Simulation summary

atomic Cl adsorbed on Si-terminated MnP-type RhSi(011) (axes b < a < c) by rev-vdW-DF2 -> adsorption-induced change in zero-point energy 0.03 eV, sum of net atomic Bader charges over the adsorbate -0.73 e, work function shift on adsorption at 1 adsorbate per 1.58 nm² 0.24 eV, upper end of the adsorbate's harmonic vibrational spectrum 320 cm^-1
one H sitting in an O vacancy of amorphous In-Ga oxide having In:Ga = 3:1, mean over sites, EF = E_CBM, vs. ½O₂ and ½H₂ by HSE06 (remark: a learned potential made the glass; not checked against measurements) -> defect formation energy, q = +1 2.91 eV
SrCu4As2 (space group R-3m), r2SCAN structure by r²SCAN -> resistivity–mean free path product for transport along a, constant-λ approximation 29.8 ×10⁻¹⁶ Ω m², product of bulk resistivity and electron mean free path for current along c, with constant mean free path 38.3 ×10⁻¹⁶ Ω m², product of bulk resistivity and electron mean free path ρ0λ (constant λ, conductivity averaged over directions) 32.2 ×10⁻¹⁶ Ω m²
gaseous HfCl3(OPh) by PBE0-D3(BJ) -> coordination bond length Hf-Cl, central atom to ligand 2.320 angstrom, coordination bond length Hf-O, central atom to ligand 1.876 angstrom, IAO partial charge of the central Hf atom 1.33 e, Q_Bader of the central Hf 2.50 e
initially adsorbate-free monoclinic ZrO₂(-111) after uptake of 6.8 HCl per nm², simulation cell with a 1.33 nm² cross-section parallel to the surface by rev-vdW-DF2//r2SCAN+rVV10 (remark: a rebuilt layer, which a real surface needn't reach) -> ΔV_vac relative to the unmodified surface, referenced to the bulk-like potential in the slab interior 1.46 eV
a free-standing (100) film of 6 cation layers cut from θ (C2/m) Al2O3, indexed on a 11.8 × 2.9 × 5.6 Å cell, at -2% biaxial strain, bare by r2SCAN+rVV10 (remark: the same calculation in HSE06 missed its lab check; the k-mesh can miss a band edge) -> average bulk-referenced IP of the two surfaces 7.13 eV
cation–anion co-doped tetragonal ZrO₂ (P42/nmc) with Sc on 6.25% of cation sites and F on 3.12% of anion sites, stress-free, Zr₃₀Sc₂O₆₂F₂ SQS supercell, one configuration by r2SCAN+rVV10 -> mean BEC of Sc 4.00 e, mean BEC of Zr 5.41 e, mean BEC of O -2.70 e, mean BEC of F -1.60 e
hafnium sulfide (Hf₂S) (space group P6₃/mmc), structure optimized with r2SCAN by LAK + Boltzmann transport with a constant mean free path (remark: not checked against measurements) -> transverse Lorentz-force magnetoresistance Δρ/ρ (mean over three axes, B × MFP = 100 T nm) 0.43 %, transverse Lorentz-force magnetoresistance Δρ/ρ (mean over three axes, B × MFP = 1000 T nm) 22 %, longitudinal orbital magnetoresistance Δρ/ρ at Bℓ = 100 T nm, averaged over three axes 0.092 %, longitudinal orbital magnetoresistance Δρ/ρ at Bℓ = 1000 T nm, averaged over three axes 3.9 %
(101)-oriented α-cristobalite SiO₂ with a single-silanol surface concentration of 4.9 × 10¹⁴ cm⁻², C atom (in C4H12N2Sn; bonded to 3 H and N; C-N 1.46 Å; one of 3 alike) of the adsorbed product of the step O-Sn(NMe2)3* + H → O-Sn(NMe2)2* + HNMe2 (earlier: Sn(NMe2)4 binds at O-H and loses NMe2 as HNMe2), surface coverage 0.61 nm⁻² by r2SCAN+rVV10 (remark: the product may have lower forms) -> distance from C to its nearest bonded H neighbour 1.09 angstrom, length of the longest carbon–hydrogen bond 1.10 angstrom, vertical position with respect to the top non-H surface atom prior to adsorption 3.0 angstrom
H abstraction from CH₃CH₂OH* to give CH₃CHOH* and H* on Ru(0001) bearing 1.3 PhEt per nm², 1.59 nm² cell, PhEt: ethylbenzene by optB88-vdW//rev-vdW-DF2 (remark: not checked against measurements) -> reaction energy at infinite separation of the adsorbed species -0.03 eV
clean ruthenium (0001) versus OH-terminated amorphous SiO₂ (4.1 OH/nm²), initial uptake of tricarbonyl(1,3-cyclohexadiene)ruthenium after the inhibitor acetylacetone (enol) (100 Pa; a layer with a one-molecule gap in each cell wherever it stays), gas-phase precursor at a pressure of 10 Pa by transition-state theory on r2SCAN+rVV10 (no better than guessing on published processes) (remark: this method missed its lab check on sticking probabilities; first steps on ideal surfaces, not a film's selectivity; one patch of a glass that a learned potential made; the limits are for a further step that takes 1 s or no time; the slab has a lower form; this approach missed its lab check on selectivity; uptake on Ru(0001) may be too high; uptake on SiO2 may be too low) -> lower estimate of log10 of the relative uptake rate, Ru(0001) vs. SiO₂, at T = 150 °C 4.6, lower estimate of log10 of the relative uptake rate, Ru(0001) vs. SiO₂, at T = 250 °C 4.8, lower estimate of log10 of the relative uptake rate, Ru(0001) vs. SiO₂, at T = 350 °C 4.9, upper limit of log10 of the uptake rate on Ru(0001) over that on SiO₂ at 150 °C 12.4, upper limit of log10 of the uptake rate on Ru(0001) over that on SiO₂ at 250 °C 13.5, upper limit of log10 of the uptake rate on Ru(0001) over that on SiO₂ at 350 °C 12.0
dissociation of adsorbed CH₃C(C)CH into adsorbed CH₃C(C)C and H on Rh(111) by optB88-vdW//rev-vdW-DF2 (remark: not checked against measurements) -> reaction energy at infinite separation of the adsorbed species 0.28 eV
an isolated pair of neutral Al and Pd atoms, lowest electronic state found, the interaction energy over the bare nuclei's repulsion by scalar-relativistic r2SCAN (remark: not checked against measurements) -> V(r)/[Z₁Z₂e²/(4πε₀r)] at a separation of 1.8 Å -0.000323, V(r)/[Z₁Z₂e²/(4πε₀r)] at a separation of 2 Å -0.000688
[MoO₃(C₆H₅O)]⁻ anion in water, tetrahedral, singlet, ligand bound by 1 phenolic O; ligand, in any protonation state: phenolate by ωB97M-V/SMD//B3LYP-D4 with no outer waters -> intrinsic atomic orbital partial charge on molybdenum 1.86 e, intrinsic atomic orbital charge on the phenolate ligand -0.48 e, mean IAO partial charge per oxo oxygen -0.80 e
amorphous gallium zinc oxide with an atomic Ga:Zn ratio of 1:1, Ga atom (neighbours O at 1.86, 1.91 and 2.07 Å; nearest metal Zn at 3.17 Å; 1.57 Å from the defect) with the most spin in its sphere at an O vacancy (charge +1; the missing O was bonded to 2 Ga and 1 Zn; nearest metals Ga at 1.6 Å, Zn at 2.6 Å, Ga at 2.7 Å, Ga at 3.1 Å and Zn at 3.2 Å) by HSE06 on r2SCAN geometries (remark: not checked against measurements; a learned potential made the glass; this method's Ga and In couplings were 30 to 70% too small in two measured radicals; the isotropic part lacks core polarization; this form is never the stable one in HSE06) -> ⁶⁹Ga Fermi-contact hyperfine constant 4338 MHz, smallest-magnitude principal value of the ⁶⁹Ga hyperfine tensor 4263 MHz, ⁶⁹Ga hyperfine principal value (intermediate in magnitude) 4265 MHz, largest-magnitude principal value of the ⁶⁹Ga hyperfine tensor 4485 MHz
activated complex of the bimolecular gas-phase abstraction in which WCl₆ and CH₃ react to form WCl₅ and CH₃Cl, doublet PES by ωB97X-D3(BJ) -> absolute value of the imaginary frequency 287 cm^-1, d(W–C) of the additional bond between the reactants 4.04 angstrom, Mayer bond order (MBO) of the additional W–C bond linking the reactants 0.12, Hirshfeld group charge Q of the atoms originating from the first reactant -0.06 e, excess of spin-up over spin-down electrons on the first reactant's atoms 0.20
bare CoSi2(111), ending in a Si-Co-Si trilayer, O atom (bonded to 2 Si and Co of the surface) of reacted O3 (split into 2 × O (on Si) and O (on Co and Si)), coverage 0.91 per nm² by PBEsol ΔSCF on r2SCAN+rVV10 geometries (remark: not checked against measurements; other products may be lower) -> O 1s XPS chemical shift referenced to O bonded to O in gas-phase O₃, with the work function of the surface without adsorbate added -5.06 eV
interstitial molecular O₂ in low-density amorphous InGaZnO₄ (ρ = 5.24 g/cm³), charge -2, as a peroxide ion, with O bonded to In at 2.24 Å, In at 2.38 Å, In at 2.57 Å, and O bonded to Ga at 1.91 Å, Zn at 1.98 Å by r²SCAN (remark: a learned potential made the glass) -> bond distance R_O–O 1.475 angstrom, highest harmonic LVM wavenumber of the defect in a rigid host 886 cm^-1, ⟨q_Bader⟩ of those O atoms -0.71 e
CH₃CH(CH₃)O* → CH₃CHCH₃* + O* reaction on Al₃Ti(110) by non-spin-polarized r2SCAN+rVV10//rev-vdW-DF2 (remark: the same calculation in rev-vdW-DF2 missed its lab check; these minima needn't be the lowest) -> forward Eb with the local minimum just ahead of the TS on the path as initial state 0.831 eV, reverse barrier from the local minimum just after the transition state 0.060 eV
diamond-cubic Ge (space group Fd-3m), Ni on Ge's site, with the pure elements as reservoirs by rev-vdW-DF2 with HSE06 band edges (remark: an unsure finite-size correction; not checked against measurements) -> formation energy with the Fermi level at midgap 0.66 eV, preferred defect charge q with the electron chemical potential at mid-gap -1 e
the gas-phase dissociative electron attachment e⁻ + PdMe → Pd + CH3⁻ by B2GP-PLYP-D3(BJ)//ωB97X-D3(BJ) (remark: not checked against measurements) -> thermochemical threshold at 0 K 1.84 eV
Hf_In + H near the interface of amorphous HfO₂ on amorphous In₂O₃, at a depth of 3.0 Å in amorphous In₂O₃ from interface 1 by HSE06 (remark: one site in one model; includes a wider rearrangement of the stack; not checked against measurements) -> reaction energy for defect passivation using H₂ molecules as source or sink of atoms, Fermi level at the middle of the amorphous In₂O₃ band gap (exothermic negative) -2.63 eV
Cu substituting for one Ni atom at a depth of 4.0 Å in Ni/Si-terminated NiSi(111), lattice constants ordered b < a < c by BEEF-vdW on rescaled rev-vdW-DF2 geometries (remark: the same calculation in rev-vdW-DF2 missed its lab check on pure metals) -> substitution energy of Cu for Ni relative to solid Cu and ferromagnetic bulk Ni 1.26 eV
RhCl₂⁺ formation from gas-phase RhCl₃ (e⁻ + RhCl₃ → RhCl₂⁺ + Cl + 2e⁻) by ωB97M-V//ωB97X-D3(BJ) (remark: not checked against measurements; a ground state's spin is unsure) -> thermochemical threshold at 0 K 12.28 eV
breaking of the silicon-silicon bond in Si(OH)₃-SiH₃ (a molecular model of silicon) by the OH⁻ ion in water, extra explicit waters: 6, etchant: 1 M, mechanism: associative by ωB97M-V/SMD//B3LYP-D4 (remark: this method missed its lab check) -> Gibbs energy change ΔG for forming the prereaction complex from the separated reactants at 25 °C -22.5 kJ mol⁻¹, relative Gibbs energy of TS1 (Si-O bond forming and H transfer, 25 °C, separated reactants taken as zero) 32.8 kJ mol⁻¹, Gibbs energy change from the separated reactants to the first intermediate (adduct) at 25 °C 10.6 kJ mol⁻¹, ΔG_TS2 (Si-Si breaking, T = 25 °C, relative to the free reactants) 13.2 kJ mol⁻¹, G(INT2) − G(separated reactants) at 25 °C (bond broken, new group on the center) -28.4 kJ mol⁻¹, ΔG‡ for H transfer via TS3 measured from the separated reactants at 25 °C -19.4 kJ mol⁻¹
cluster of 2 Rh atoms on the bare MgO(100) surface, lowest-energy 3D or upright configuration by r2SCAN+rVV10 -> r_min(Rh-Rh) within the cluster 2.24 angstrom, min. distance to a surface oxygen atom 2.02 angstrom, cluster charge by Bader (QTAIM) partitioning -0.23 e, ms of the cluster (Hirshfeld, net) 3.9 μ_B, cluster/support interaction energy with the isolated cluster kept at its adsorbed geometry (positive for attraction) 1.83 eV
neutral S atom interacting with a neutral Ca atom in vacuum, lowest electronic state found, relative to the separated-atom limit by scalar-relativistic CCSD(T) (remark: not checked against measurements) -> interatomic potential energy U(r) at r = 1.8 Å 0.760 eV, interatomic potential energy U(r) at r = 2 Å -1.925 eV
gaseous BBr3(NCMe), name: (acetonitrile)tribromoboron by ωB97M-V//ωB97X-D3(BJ) -> rms radius of the added electron's orbital at the anion equilibrium geometry 1.7 angstrom
RuCp2 adsorbed on bare AlN(10-10), coverage 1.08 per nm², intact by RPBE-D3//r2SCAN+rVV10 (remark: not checked against measurements; partly dissociated, with a bond stretched by over 18%) -> energy of adsorption, negative when adsorption is favorable -1.40 eV
Al6Re (space group Cmcm), Re on Al's site, site of multiplicity 8 and symmetry 2.. by r2SCAN + dilute-defect thermodynamics (remark: not checked against measurements) -> apparent defect formation energy at 300 °C, stoichiometric composition 2.48 eV, effective defect formation energy E_f,eff from the local Arrhenius slope of concentration at 300 °C, off-stoichiometric with 0.2 at.% excess Al 3.73 eV, effective defect formation energy E_f,eff from the local Arrhenius slope of concentration at 300 °C, off-stoichiometric with 0.2 at.% excess Re 0.54 eV
vacancy-compensated Ga-doped Pca2₁ Hf₀.₅Zr₀.₅O₂, Ga on 6.25% of cation sites and vacancies on 1.56% of O sites, film orientation (001), biaxial strain +1%, one Hf₁₅Zr₁₅Ga₂O₆₃ SQS, switching path: uniform, via Pbcm, oxygen through the cation planes by r2SCAN+rVV10 (remark: not checked against measurements) -> ferroelectric switching barrier 152.0 meV per formula unit, E_reversed − E_initial (dopants fixed in place) 6.8 meV per formula unit, half of the polarisation reversal 2P_s along the c-axis 72.4 μC cm⁻²
gallium nitride (GaN), V_Ga–O_N complex, charge 0, spin 1, about Cs symmetry, nucleus: Ga with 4 N at 1.92 to 1.95 Å, 1.92 Å from the atom with the most spin, mean of 2 alike, the higher in isotropic coupling's size of 2 such by r2SCAN on HSE06 geometries (remark: the ground state is unsure; the isotropic part lacks core polarization; in a test radical the isotropic part was over 25% off the all-electron value) -> isotropic hyperfine parameter a(⁶⁹Ga) -51.4 MHz, Ga-69 dipolar hyperfine constant A_dip (A∥ = A_iso + 2A_dip) 0.53 MHz